Simulation summary

RPBE on r2SCAN geometries predicts that Ti migration by the vacancy mechanism in RuSi (Pm-3m) (on Ru's site, paired with a vacancy of Ru) (remark: not checked against measurements; an upper bound; sensitive to the numerical settings; activation energies built on it missed their lab check) has a 3D migration barrier of 3.34 eV and an E_saddle,max (solute hops) − E_min (solute–vacancy pair) of 1.65 eV.

HSE06//r2SCAN+rVV10 gives the removal of one surface atom as GaF3(g) on hydroxylated β-Ga2O3(010) (5.8 terminal and 5.8 bridging OH/nm²) after adsorption of 5.8 HF/nm² (1.37 nm² supercell) (remark: not checked against measurements; an upper bound; the starting surface has a lower form) an energy required for removal at the least strongly held site found, any ligands being taken from the surface of 3.91 eV.

harmonic transition-state theory on optB88-vdW//rev-vdW-DF2 gives the reaction Cu(hfac)(cod)* → Cu(hfac)* + cod* on Al-terminated θ-CuAl2(001) precovered with 15.9 Al per nm² (1.83 nm² cell, cod: 1,5-cyclooctadiene, hfac: hexafluoroacetylacetonate) (remark: the same calculation in rev-vdW-DF2 missed its lab check on clean surfaces' barriers; the saddle has no imaginary mode on a rigid slab; the surface itself rearranges; may be too fast, as any rise to the separated fragments isn't counted) a log10 of the reactive sticking coefficient at 300 °C of 0.0.

PBEsol ΔSCF on r2SCAN geometries gives a Re_W-Vac_Se pair in 2H-WSe2 (#194) (2H polytype, at the measured lattice, charge +1, atom: W with 5 Se at 2.49 to 2.53 Å and 1 Re at 3.07 Å, 2.5 Å from the defect) (remark: such values missed their lab check, which had only other elements; less sure, as charge may have moved towards the hole) an EB(W 4f) − EB(W 4f, perfect crystal) of 0.45 eV.

DFT (PBEsol) gives a 5-atom manganese nucleus on clean θ-TaN(0001) (Ta-terminated) (lowest-energy structure found, unreacted with the surface) (remark: the same calculation in r2SCAN+rVV10 missed its lab check; a larger cell may hold a lower, longer shape) a cluster binding energy per atom vs. separated adatoms on the surface (positive = bound) of 0.38 eV, a detachment energy of one atom to an isolated adatom of 0.65 eV, an average energy per atom needed to remove all atoms of the cluster from the surface to vacuum as free atoms of 4.15 eV and a binding energy relative to separate adsorbed clusters of 3 and 2 atoms (positive if bound) of 0.60 eV.

ωB97M-V/C-PCM//B3LYP-D4 predicts that the aqueous cleavage of the Si-N bond of Si(OH)F2-NHSiH3 (a cluster model of silicon nitride) by HF with HCl (3 further explicit waters, etchant at 1 mol/L, its parts already together, associative path) (remark: this method missed its lab check; the change with temperature is unreliable; ωB97M-V's Si-N barriers are far below those from measured etch rates) has a log10 of the Eyring rate constant per bond (s⁻¹) at 80 °C and 1 M preassociated etchant of 5.9.

HSE06 on r2SCAN geometries gives an O atom (bonded to 4 In; to 3 In without the defect; 3.57 Å from the defect) at an O vacancy holding one H (charge -1; as H on metal; the missing O was bonded to 2 In and 1 Ga; nearest metals In at 1.6 Å, In at 2.1 Å, Ga at 2.4 Å, Zn at 3.6 Å and In at 3.9 Å) in amorphous In-Ga-Zn oxide (In:Ga:Zn = 10:1:1) (remark: such values missed their lab check; a learned potential made the glass; it may ionize in a larger cell; metals trap two of the electrons, and in HSE06 such forms are almost never as stable as charge +1) a NQCC C_Q for ¹⁷O of 2.64 MHz.

HSE06 on r2SCAN geometries gives an In atom (neighbours O at 2.04, 2.07 and 2.20 Å; nearest metal Ga at 3.03 Å; 1.58 Å from the defect) with the most spin in its sphere at an O vacancy with one H 3.2 Å away (charge 0; as H on metal; the missing O was bonded to 1 In and 2 Ga; the metals nearest to the vacant site are In at 1.6 Å, Ga at 2.0 Å, Ga at 2.7 Å, Ga at 3.5 Å and In at 3.7 Å) in amorphous indium gallium oxide with an atomic In:Ga ratio of 1:1 (remark: a learned potential made the glass; this form is never the stable one in HSE06) a s-channel spin population in the atom's projector augmented-wave sphere of 0.179 electrons, a p spin population ρp inside the atom's PAW sphere of 0.113 electrons and a d component of the site-projected spin magnetisation (PAW sphere) of -0.001 electrons.

PBEsol ΔSCF on r2SCAN+rVV10 geometries gives a Si atom (in a molecule with no bond to the surface; bonded to O and 3 C) of intact adsorbed SiMe3(OMe) on hydroxylated alpha-phase Al2O3 (0001) with 15.3 × 10¹⁴ bridging OH groups per cm² (areal coverage of 0.73 per square nanometer) (remark: not checked against measurements) a core-level Si 2p3/2 binding-energy shift (relative to Si bonded to O and 3 C in gaseous SiMe3(OMe)) of -0.58 eV.

rev-vdW-DF2 gives the reaction RuO4* → RuO3* + O* on Ru(0001) precovered with 5.9 CH3 per nm² (1.02 nm² cell) (remark: this method missed its lab check on clean surfaces' barriers; any barrier to entering the layer is left out) a transition-state energy referenced to the vapor-phase reactant of -3.69 eV.

HSE06 on r2SCAN+rVV10 geometries predicts that polar orthorhombic (Pca21) ZrO2 with Y on 12.5% of the cation sites and W on 6.25% of the cation sites (stress-free, one quasi-random Zr26Y4W2O64 cell, uniform polarization reversal through the tetragonal structure) (remark: not checked against measurements; the path passes a structure below both polar states; the tetragonal structure is distorted) has an energy barrier to polarisation reversal, ΔEb of 11.7 meV per formula unit.

LDA on r2SCAN+rVV10 geometries predicts that a wurtzite AlN(0001) capacitor with Ru(0001) electrodes under short-circuit boundary conditions (8 cation planes thick, hcp Ru strained to fit the film, abrupt single-domain model, with 2/3 N added for each outermost cation at its top interface, polarized toward the top interface) (remark: not checked against measurements) has an E⊥ in the film (normal to the film plane, negative if opposing P) of -0.3 MV/cm.